* interstitial H at the (10 $\bar{6}$ $\bar{4}$ 1)/(8 $\bar{6}$ $\bar{2}$ $\bar{9}$) asymmetric grain boundary (70°) of hcp Ru, number 3 of 112 candidate sites, most stable first, ranked by a machine-learned force field, solute areal density 0.99 nm⁻²: DFT (PBEsol) (remark: not checked against measurements) impurity segregation energy from the most stable site in the ruthenium bulk (negative if the impurity is bound) -0.36 eV